We ran PBEsol on a Cl substitutional on O (Cl_O) (site 2 of 4) in ordered Sr0.5Ca0.5UO4 [No. 10] (1 in 16) and found that its cell length a is 6.300 Å, its length of lattice vector b is 3.782 Å, its lattice parameter c is 8.147 Å, its mean distance between the dopant and its 10 nearest neighbours is 2.938 Å and its ΔV_atom/V_atom is 17.92 %. When PdPtNi2Sn4 [P4mm] is calculated with r2SCAN, the cell length a is 3.671 Å, the lattice parameter c is 5.361 Å, the volumetric mass density is 10.27 g/cm3, the mean NN distance is 2.639 Å, the average nearest-neighbor distance around Pd (CN = 10) is 2.893 Å and the average nearest-neighbor distance around Pt (CN = 10) is 2.898 Å. We ran r2SCAN on a vanadium substitutional on Ru in Ag3LiO6Ru2 [No. 12] (1 in 6) and found that its cell length a is 5.172 Å, its length of lattice vector b is 8.947 Å, its lattice parameter c is 6.546 Å, its mean distance between the dopant and its 6 nearest neighbours is 1.936 Å and its ΔV_atom/V_atom is -0.566 %. We ran r2SCAN on ordered Sn0.2Ge0.6Si0.2 [No. 160] and found that its cell length a is 4.104 Å and its lattice parameter c is 50.41 Å.